At the HSE06 ΔSCF on r2SCAN geometries level, a Ga atom (with a share of the trapped electrons; neighbours O at 1.89, 1.89 and 1.99 Å; nearest metal Ga at 2.43 Å; 1.57 Å from the defect) at an O vacancy (charge 0; the missing O was bonded to 3 Ga; nearest metals Ga at 1.5 Å, Ga at 1.6 Å, Ga at 2.6 Å, Ga at 3.5 Å and Zn at 3.5 Å) in In-Ga-Zn oxide (amorphous, 1:4:1 metal atomic ratio) (remark: not checked against measurements; a learned potential made the glass) shows a Ga 2p core-level shift (CLS) from the mean Ga binding energy in the pristine film of -0.16 eV. At the LAK ΔSCF on r2SCAN geometries level, a Ga atom (with a share of the trapped electrons; neighbours O at 1.81, 1.85 and 2.02 Å; nearest metal Ga at 2.40 Å; 1.7 Å from the defect) at an O vacancy with one H 2.3 Å away (charge -1; as H on metal; the missing O was bonded to 3 Ga; the metals nearest to the vacant site are Ga at 1.0 Å, Ga at 1.7 Å, Ga at 3.0 Å, Ga at 3.5 Å and Ga at 3.6 Å) in amorphous Ga2O3 (remark: not checked against measurements; a learned potential made the glass; metals trap two of the electrons; includes a lasting rearrangement of the glass; without the cell's charged background, about 0.2 eV higher per unit of positive charge) shows a Ga 2p core-level shift (CLS) from the mean Ga binding energy in the pristine film of -0.70 eV. According to r2SCAN ΔSCF, a Ga atom (neighbours O at 1.81, 1.82 and 1.93 Å; H at 1.60 Å; nearest metal Ga at 3.05 Å; 1.6 Å from the defect) at an O vacancy holding one H (charge +1; as H on metal; the missing O was bonded to 1 In, 1 Ga and 1 Zn; nearest metals Ga at 1.7 Å, In at 2.3 Å, Zn at 2.4 Å, In at 3.3 Å and Zn at 3.3 Å) in amorphous In-Ga-Zn oxide (In:Ga:Zn = 2:1:2) (remark: not checked against measurements; a learned potential made the glass; without the cell's charged background, about 0.2 eV higher per unit of positive charge) has a Ga 2p core-level shift (CLS) from the mean Ga binding energy in the pristine film of 0.38 eV. At the HSE06 ΔSCF on r2SCAN geometries level, a Ga atom (neighbours O at 1.85, 1.88, 1.92 and 2.19 Å; H at 1.61 Å; nearest metal Ga at 2.86 Å; 1.61 Å from the defect) at an O vacancy holding two H (charge 0; as two H on metals; the missing O was bonded to 2 Ga and 1 Zn; nearest metals Ga at 1.8 Å, Ga at 1.9 Å, Zn at 2.4 Å, Zn at 2.6 Å and Ga at 3.4 Å) in amorphous gallium zinc oxide with an atomic Ga:Zn ratio of 1:1 (remark: not checked against measurements; a learned potential made the glass; includes a lasting rearrangement of the glass) shows a Ga 2p core-level shift (CLS) from the mean Ga binding energy in the pristine film of 0.02 eV. At the r2SCAN ΔSCF level, a Ga atom (neighbours O at 1.80, 1.85, 1.87 and 1.93 Å; nearest metal In at 3.11 Å; 2.45 Å from the defect) at interstitial H (charge +1; as a hydroxyl; nearest metals Ga at 2.4 Å, Zn at 2.7 Å, In at 2.7 Å, Ga at 2.8 Å and In at 3.2 Å) in In-Ga-Zn oxide (amorphous, 3:2:1 metal atomic ratio) (remark: not checked against measurements; a learned potential made the glass; without the cell's charged background, about 0.2 eV higher per unit of positive charge) shows a Ga 2p core-level shift (CLS) from the mean Ga binding energy in the pristine film of 0.42 eV. According to r2SCAN ΔSCF, a Ga atom (neighbours O at 1.89, 1.93, 1.93 and 2.14 Å; H at 1.65 Å; nearest metal Ga at 2.89 Å; 1.65 Å from the defect) at an O vacancy holding one H (charge +1; as H on metal; the missing O was bonded to 1 In and 2 Ga; nearest metals Ga at 2.0 Å, In at 2.1 Å, Ga at 3.0 Å, Ga at 3.1 Å and Ga at 3.6 Å) in amorphous indium gallium oxide with an atomic In:Ga ratio of 1:5 (remark: not checked against measurements; a learned potential made the glass; without the cell's charged background, about 0.2 eV higher per unit of positive charge) has a Ga 2p core-level shift (CLS) from the mean Ga binding energy in the pristine film of 0.80 eV. At the LAK ΔSCF on r2SCAN geometries level, the metal atom (of those within 4 Å) whose 1s level changes most at interstitial H (charge +1) in In-Ga-Zn oxide (amorphous, 3:1:2 metal atomic ratio) (remark: not checked against measurements; a learned potential made the glass; without the cell's charged background, about 0.2 eV higher per unit of positive charge; some sites aren't minima in HSE06; some sites include a lasting rearrangement of the glass) shows a mean Ga 2p core-level binding-energy shift over 7 Ga sites (relative to the Ga mean in the defect-free film) of -0.01 eV, a lowest Ga 2p chemical shift from the mean gallium binding energy in the defect-free film (7 sites where the atom is gallium) of -0.50 eV, a Ga 2p core-level binding energy shift relative to the Ga average in the defect-free film (maximum over 7 sites where the atom is Ga) of 0.61 eV, a ΔE$_B$(Ga 2p) relative to the Ga average in the defect-free film (mean of the 4 sites coordinated to 4 O) of 0.00 eV, a ΔE$_B$(Ga 2p) relative to the Ga average in the defect-free film (mean of the 3 sites coordinated to 5 O) of -0.03 eV and a mean In 3d core-level binding-energy shift over 11 In sites (relative to the In mean in the defect-free film) of 0.15 eV. According to HSE06 ΔSCF, a Ga atom (bonded to 4 N at 1.91 to 1.99 Å; 1.9 Å from the defect's centre; 1.3 Å into the GaN from the interface at the N face (000-1) of GaN) at an N dangling bond (backed by three Ga) (charge 0; spin moment 1 μB; 1.0 Å into the GaN from the interface at the N face (000-1) of GaN) in a stack of GaN/Si$_3$N$_4$ heterostructure formed on the polar surfaces of GaN (remark: atoms' shifts narrowly missed their lab check; one small model of the interface; the mean of any spin-split line) has a ΔE$_B$(Ga 2p) relative to the same atom in the defect-free system of -0.10 eV.